Calculated properties

Crystal	Space group	Functional	Average electron effective mass [mₑ]
KRbLi2I4	Amm2	rSCAN	0.34